Relaxed structures from a DFT study of a regular Si-O bond near the interface of Si4O5N2 on Si(001)

They can include metastable forms and reference structures, such as a clean host or a free molecule. Learned potentials proposed many of the starting structures, and made any amorphous part.

A reaction's end (H8N22O54Si154), relaxed in HSE06:
238
Lattice="11.5491 0 0 0 11.5491 0 -0.5436 -0.5228 28.8671" pbc="T T T"
O 10.935 7.258 0.174
O 0.391 11.335 0.316
O 3.297 11.298 0.331
Si 10.299 11.395 0.513
Si 9.305 3.797 0.585
O 5.131 5.997 0.613
Si 4.936 11.212 0.625
Si 2.196 3.53 0.654
Si 4.566 7.508 0.679
Si 5.183 3.252 0.839
Si 9.493 7.422 1.011
Si 2.269 7.566 1.042
Si 1.843 11.332 1.129
Si 9.568 1.762 1.835
O 5.555 8.048 1.855
Si 5.461 5.21 2.05
Si 1.795 5.499 2.032
Si 9.558 9.559 1.968
Si 5.479 1.424 2.14
Si 1.841 1.809 2.24
Si 9.379 5.49 2.232
Si 5.53 9.639 2.293
Si 1.815 9.409 2.392
Si 7.579 1.71 3.265
Si 11.359 1.851 3.423
Si 11.403 5.545 3.432
Si 7.387 5.594 3.417
Si 7.616 9.643 3.388
Si 3.645 5.548 3.516
Si 11.338 9.451 3.526
Si 3.699 1.714 3.638
Si 3.688 9.56 3.746
Si 7.494 3.644 4.734
Si 7.495 7.604 4.701
Si 7.58 -0.072 4.816
Si 11.354 7.491 4.813
Si 11.365 11.446 4.79
Si 3.701 3.679 4.921
Si 11.38 3.699 4.867
Si 3.697 7.507 4.876
Si 3.642 11.443 5.058
Si 9.403 7.537 6.13
Si 9.473 -0.097 6.188
Si 1.748 3.691 6.239
Si 5.646 3.68 6.218
Si 9.411 3.708 6.16
Si 1.735 7.539 6.184
Si 5.64 7.562 6.184
Si 5.66 11.433 6.223
Si 1.669 -0.106 6.256
Si 9.416 5.641 7.535
Si 1.712 9.484 7.529
Si 9.439 9.49 7.496
Si 1.727 1.793 7.61
Si 5.628 1.778 7.593
Si 9.451 1.805 7.564
Si 1.746 5.641 7.577
Si 5.649 5.638 7.554
Si 5.618 9.492 7.551
Si 3.681 1.78 8.918
Si 7.538 1.783 8.94
Si 11.363 1.805 8.944
Si 3.698 5.657 8.916
Si 7.535 5.654 8.948
Si 11.352 5.659 8.917
Si 3.649 9.518 8.868
Si 7.541 9.512 8.904
Si 11.353 9.513 8.879
Si -0.178 7.628 10.249
Si -0.175 -0.136 10.286
Si 3.66 -0.138 10.275
Si 7.528 -0.134 10.312
Si -0.174 3.723 10.277
Si 3.684 3.705 10.26
Si 7.526 3.708 10.271
Si 3.663 7.624 10.253
Si 7.536 7.611 10.276
Si 5.568 -0.12 11.649
Si 1.762 3.697 11.626
Si 5.602 3.726 11.622
Si 9.447 3.682 11.606
Si 1.734 7.612 11.633
Si 5.59 7.7 11.606
Si 9.472 7.656 11.617
Si 1.754 -0.128 11.664
Si 9.467 -0.117 11.664
Si 5.551 5.737 12.843
Si 9.505 5.661 12.817
Si 1.728 5.644 12.93
Si 1.725 1.79 13.045
Si 5.566 1.801 13.002
Si 9.461 1.797 13.038
Si 1.806 9.517 13.06
Si 9.453 9.548 13.066
Si 5.618 9.573 13.101
Si 7.552 5.834 14.014
Si 3.664 5.752 14.25
Si 7.5 1.78 14.348
Si -0.217 5.478 14.259
Si 3.659 1.856 14.395
Si -0.143 9.469 14.382
Si -0.193 1.761 14.46
Si 3.712 9.527 14.513
Si 7.558 9.71 14.503
Si 7.37 3.909 15.242
Si -0.105 7.42 15.514
Si 7.556 7.626 15.545
Si 3.551 3.872 15.641
Si -0.18 -0.203 15.815
Si 3.751 -0.03 15.807
Si 3.735 7.534 15.835
Si -0.293 3.663 15.874
Si 7.609 0.086 16.055
Si 5.571 4.53 16.587
Si 9.018 3.958 16.817
Si 9.503 7.187 16.757
Si 1.705 6.913 16.908
Si 5.798 6.86 16.861
Si 1.759 0.229 17.007
H 1.712 1.727 17.018
Si 1.717 4.408 17.061
Si 5.576 0.134 17.336
N 9.331 5.543 17.376
Si 9.658 -0.025 17.465
O 8.248 3.063 17.989
O 5.877 4.107 18.122
O 1.395 7.864 18.218
O 5.424 10.273 18.242
N 5.536 1.562 18.383
O 6.332 6.987 18.421
N 9.773 7.725 18.407
O 2.05 3.748 18.546
O 9.355 10.303 18.497
O 10.161 1.15 18.576
Si 6.773 2.882 18.764
Si 9.739 6.09 18.919
Si 1.869 -0.021 19.338
H 8.591 1.308 19.39
O 11.169 5.532 19.44
Si 9.339 8.984 19.444
O 3.436 8.742 19.497
Si 4.45 10.016 19.538
N 3.569 -0.043 19.613
O 7.676 1.439 19.695
Si 1.838 8.417 19.66
Si 4.534 1.404 19.755
Si 7.139 7.016 19.828
N 1.085 1.534 19.911
Si 10.935 1.357 20.03
Si 1.971 3.09 20.032
N 1.201 10.024 20.036
H 6.637 3.413 20.134
N 8.526 5.932 20.088
N 7.776 8.614 20.063
N 3.499 2.544 20.63
O 1.391 7.157 20.674
Si 0.474 5.76 20.803
O 10.356 9.089 20.755
O 5.39 9.717 20.818
O 10.667 0.043 20.912
O 10.19 2.529 20.87
H 6.128 6.735 20.854
O 1.349 4.349 20.952
Si 7.132 0.969 21.205
N 5.47 1.204 21.237
Si 6.96 9.581 21.189
Si -0.081 10.216 21.171
O 7.66 11.014 21.228
Si 9.049 5.649 21.693
N 10.775 5.898 22.02
H 3.096 0.418 22.082
Si 3.986 1.579 22.065
Si 9.3 2.682 22.238
O 8.698 4.161 22.191
O 7.99 1.744 22.311
O 8.079 6.606 22.555
O 7.137 9.069 22.705
O 0.551 10.357 22.665
O 5.589 7.174 23.425
Si 7.154 7.619 23.376
O 4.036 1.989 23.642
O 10.161 2.373 23.555
H 1.361 4.825 23.687
Si 10.957 6.131 23.726
O 10.777 7.708 24.092
Si 1.015 10.855 24.163
O 2.514 -0.078 24.348
N 0.85 5.423 24.321
H 7.081 4.273 24.405
O 3.219 7.991 24.362
O 9.654 5.483 24.465
O 0.048 0.503 24.643
Si 4.683 7.396 24.744
Si 3.608 0.997 24.904
Si 10.472 1.611 24.946
N 7.802 7.635 24.954
N 0.886 9.437 25.115
N 7.119 4.874 25.214
O 4.916 0.2 25.425
Si 8.397 6.004 25.352
Si 10.91 8.712 25.359
O 4.586 5.945 25.483
O 9.784 9.856 25.466
O 9.191 0.855 25.587
Si 2.191 8.44 25.554
N 5.367 8.548 25.828
O 10.965 2.728 25.99
Si 1.348 5.495 25.973
Si 7.048 8.758 26.043
N 7.265 10.483 26.038
O 3.057 1.914 26.114
Si 5.753 5.075 26.226
O 1.807 7.022 26.242
Si 8.889 10.961 26.259
O 2.474 4.412 26.392
Si 5.925 -0.147 26.663
O 10.902 7.868 26.732
O 2.956 9.326 26.653
N 5.108 3.605 26.824
Si 3.409 3.239 27.016
N 0.004 5.202 27.008
N 8.893 6.104 26.967
Si 4.446 9.046 27.18
O 6.473 1.229 27.319
Si -0.405 3.566 27.354
Si 10.479 6.468 27.441
O 6.326 5.958 27.471
O 7.451 8.323 27.559
O 9.218 10.989 27.85
N 5.088 10.482 27.887
Si 6.077 2.68 27.955
Si 7.651 6.749 27.967
O 0.719 2.794 28.205
O 4.363 7.848 28.238
O 9.891 3.556 28.339
O 7.436 3.358 28.501
H 1.22 7.28 28.548
N 3.187 2.948 28.73
